Compound & Case & Method & Remark & Result \\
\hline
hydroxylated monoclinic HfO$_2$ (-111) facet with 2.3 terminal OH and 2.3 μ-OH groups per nm² & O atom (in Cl2HHfO; bonded to H and Hf, and to Hf of the surface) of the adsorbed product of the step O-HfCl3* + H2O → O-HfCl2(OH)* + HCl (earlier: HfCl4 binds at O-H and loses Cl as HCl), at a coverage of 0.76/nm² & HSE06 ΔSCF on r2SCAN+rVV10 geometries & its lab check passed, but had no case like this; the product may have lower forms & E$_B$(O 1s) (adsorbate-free surface E$_{vac}$ = 0, calibrated to one experimental line) 536.91 eV; O 1s relative binding energy (substrate line set to zero) 1.71 eV \\
amorphous Al2O3 with 7.2 OH per nm² & surface O atom (bonded to 3 Al; accepting an H bond from O; 2.9 Å below the adsorbate-free surface's top heavy atom) beside intact adsorbed WF6, coverage 0.90 per nm² & PBEsol ΔSCF on r2SCAN+rVV10 geometries & its lab check passed, but had no case like this; one small patch, and a learned potential made the glass; the surface is metastable, as it has a lower form; a bond of the surface opens & E$_B$(O 1s) (adsorbate-free surface E$_{vac}$ = 0, calibrated to one experimental line) 536.06 eV; O 1s relative binding energy (substrate line set to zero) 0.02 eV \\
dried amorphous SiO2, with strained, exposed Si and 1.4 free OH per nm² & surface O atom (bonded to H and Si; 0.3 Å below the surface's top heavy atom; one of 2 alike) & r2SCAN ΔSCF on r2SCAN+rVV10 geometries & its lab check passed, but had no case like this; one small patch, and a learned potential made the glass; the surface is metastable, as it has a lower form & E$_B$(O 1s) (E$_{vac}$ = 0, calibrated to one experimental line) 538.64 eV; O 1s relative binding energy (substrate line set to zero) 0.47 eV; initial-state contribution to the O 1s core-level shift relative to the substrate peak -0.32 eV; O 1s final-state shift vs. the substrate line 0.79 eV \\